{"compound": "Zr2Au", "space_group": "I4/mmm", "method": "r²SCAN+rVV10", "average band velocity magnitude at EF [10⁵ m/s]": 4.512}
{"compound": "Hf2CSn MAX phase", "method": "r2SCAN", "remark": "doubtful", "N(E) within ~0.4 eV of EF [states/eV per atom]": 0.339}
{"compound": "CsBC7", "space_group": "Amm2", "system": "neutral oxygen interstitial, 36-atom cell, from the pure elements", "method": "PBEsol", "remark": "doubtful", "formation energy [eV]": 0.5}
{"compound": "Co2NiCu", "space_group": "I4/mmm", "method": "EAM (force field)", "remark": "without LO-TO splitting", "top zone-centre optical mode [cm^-1]": 310}
{"compound": "FeCo3Pd2", "space_group": "P3m1", "system": "substitutional copper impurity at the iron site (next to 6 Fe and 6 Pd), 16.7% Cu", "method": "PBEsol", "a [Å]": 2.599, "unit cell dimension c [Å]": 24.84, "average bond length at the dopant site (12 nearest neighbors) [Å]": 2.612, "volume change per atom [%]": -0.086}
{"compound": "fcc La(001) slab", "space_group": "Fm-3m", "system": "20.6 Å film", "method": "LDA", "remark": "doubtful: it includes the strain energy of another functional's geometry", "surface energy [J/m²]": 0.9}
{"compound": "tetragonal PtS(101) slab", "system": "9.0 Å film", "method": "GLLB-SC", "calculated Eg^dir [eV]": 1.138, "experiment": "bulk PtS (P42/mmc): band gap 0.64 eV (thermal gap)"}
{"compound": "Ru2CoNi(110) slab", "space_group": "Pmmm", "system": "6.3 Å film", "method": "PBE", "work function Φ [eV]": 5.0}
{"compound": "KGaF4", "space_group": "I-4m2", "system": "substitutional zinc impurity at the gallium site, 1 in 5", "method": "LDA", "energy of substitution [eV]": 4.1}
{"compound": "HfGeO4(100) slab", "space_group": "I-4m2", "system": "5.7 Å film", "method": "PBEsol", "surface energy [J/m²]": 0.9}
{"compound": "Sr4H4BrCl3", "space_group": "I4mm", "method": "PBE", "Voigt–Reuss–Hill shear modulus [GPa]": 20.66, "E_Hill [GPa]": 52.10, "highest Γ-point phonon frequency of the simulation cell [cm^-1]": 940.6, "energy relative to the composition-weighted average of SrHBr and SrHCl in their P4/nmm forms [meV per atom]": 5.190, "Hill-averaged Poisson ratio": 0.261, "longitudinal wave velocity of the polycrystalline aggregate [km/s]": 4.189}
{"compound": "ordered In0.5Al0.5N(100) slab", "space_group": "Pmn2_1", "system": "8.2 Å film", "method": "PBEsol", "average nearest-neighbor distance [Å]": 1.915, "extent of the slab's atomic coordinates along the surface normal [Å]": 6.961, "minimum nearest-neighbour distance [Å]": 1.790}